Q: What does r2SCAN give for Pd5Zn2As (#55)?
A: The permittivity at 633 nm (ε1) is -5.9 and the permittivity at 633 nm (ε2) is 21.

Q: What does r2SCAN+rVV10 give for BiSn4Te7 (#164)?
A: The permittivity at 633 nm (ε1) is 11 and the permittivity at 633 nm (ε2) is 30.

Q: What does r2SCAN give for NbWMo2 (#71)?
A: The permittivity at 633 nm (ε1) is -2.0 and the permittivity at 633 nm (ε2) is 28.

Q: What does r2SCAN give for ZrPd2Al5 (#139)?
A: The permittivity at 633 nm (ε1) is 5.1 and the permittivity at 633 nm (ε2) is 28.

Task: estimate the r2SCAN result for YPdPtAu (#47).
Answer: permittivity at 633 nm (ε1) 3.1 and permittivity at 633 nm (ε2) 30

Task: estimate the r2SCAN result for Y3Co2Ge7 (Cmmm).
Answer: permittivity at 633 nm (ε1) 3.9 and permittivity at 633 nm (ε2) 24

Q: What does r2SCAN give for TiTaRh (#12)?
A: The permittivity at 633 nm (ε1) is 3.6 and the permittivity at 633 nm (ε2) is 26.

Task: estimate the r2SCAN result for NiIr2 (I4/mmm).
Answer: permittivity at 633 nm (ε1) -25 and permittivity at 633 nm (ε2) 31

Task: estimate the r2SCAN result for Ru5Al6 (#71).
Answer: permittivity at 633 nm (ε1) -3.7 and permittivity at 633 nm (ε2) 18

Task: estimate the r2SCAN result for Pt2GaSn (#62).
Answer: permittivity at 633 nm (ε1) -6.0 and permittivity at 633 nm (ε2) 14

Q: What does r2SCAN give for Ti2SbP (#194)?
A: The permittivity at 633 nm (ε1) is 3.8 and the permittivity at 633 nm (ε2) is 15.

Q: What does r2SCAN+rVV10 give for Y5GeBi4 (#87)?
A: The permittivity at 633 nm (ε1) is 5.0 and the permittivity at 633 nm (ε2) is 8.9.

Task: estimate the r2SCAN result for La2Ni3AlGe4 (#115).
Answer: permittivity at 633 nm (ε1) 2.8 and permittivity at 633 nm (ε2) 15

Task: estimate the r2SCAN result for V2ZnGa (P4/mmm).
Answer: permittivity at 633 nm (ε1) 13 and permittivity at 633 nm (ε2) 24

Q: What does r2SCAN+rVV10 give for Y6NiTe5 (#12)?
A: The permittivity at 633 nm (ε1) is 5.7 and the permittivity at 633 nm (ε2) is 4.8.

Q: What does r2SCAN give for Ca2Ir3Ge4 (#64)?
A: The permittivity at 633 nm (ε1) is 1.3 and the permittivity at 633 nm (ε2) is 15.

Q: What does r2SCAN give for ZrCd (#129)?
A: The permittivity at 633 nm (ε1) is 2.8 and the permittivity at 633 nm (ε2) is 24.

Task: estimate the r2SCAN result for Sc2Hf3N4 (#164).
Answer: permittivity at 633 nm (ε1) -1.3 and permittivity at 633 nm (ε2) 7.8

Task: estimate the r2SCAN result for Hf6MoZn5 (#65).
Answer: permittivity at 633 nm (ε1) 8.2 and permittivity at 633 nm (ε2) 25

Task: estimate the r2SCAN+rVV10 result for Y6SnP2Te3 (C2/m).
Answer: permittivity at 633 nm (ε1) 5.4 and permittivity at 633 nm (ε2) 8.2

Task: estimate the r2SCAN result for Sc2Se (#164).
Answer: permittivity at 633 nm (ε1) 3.1 and permittivity at 633 nm (ε2) 11

Q: What does r2SCAN give for LaCoC2 (Amm2)?
A: The permittivity at 633 nm (ε1) is 8.6 and the permittivity at 633 nm (ε2) is 13.

Q: What does r2SCAN give for Y5SiS4 (#87)?
A: The permittivity at 633 nm (ε1) is 2.0 and the permittivity at 633 nm (ε2) is 3.3.

Q: What does r2SCAN give for RhIr2Sn4 (#12)?
A: The permittivity at 633 nm (ε1) is 1.4 and the permittivity at 633 nm (ε2) is 18.

Q: What does r2SCAN give for Mg8SnBi2 (#12)?
A: The permittivity at 633 nm (ε1) is -11 and the permittivity at 633 nm (ε2) is 30.

Q: What does r2SCAN give for AgAuTeS3 (#11)?
A: The permittivity at 633 nm (ε1) is 12 and the permittivity at 633 nm (ε2) is 7.8.

Q: What does r2SCAN give for Cu6AgZn12 (R-3)?
A: The permittivity at 633 nm (ε1) is -15 and the permittivity at 633 nm (ε2) is 20.

Q: What does r2SCAN give for Ti3MoCo2 (P4/mmm)?
A: The permittivity at 633 nm (ε1) is 5.1 and the permittivity at 633 nm (ε2) is 28.

Q: What does r2SCAN give for Ca2Cu2Al3 (#12)?
A: The permittivity at 633 nm (ε1) is -6.4 and the permittivity at 633 nm (ε2) is 19.

Q: What does r2SCAN give for SrNiSn2 (#166)?
A: The permittivity at 633 nm (ε1) is 1.4 and the permittivity at 633 nm (ε2) is 11.

Task: estimate the r2SCAN result for Ca5Ag6In (#71).
Answer: permittivity at 633 nm (ε1) -12 and permittivity at 633 nm (ε2) 8.8

Q: What does r2SCAN give for SrNi2Al5 (#71)?
A: The permittivity at 633 nm (ε1) is 0.23 and the permittivity at 633 nm (ε2) is 16.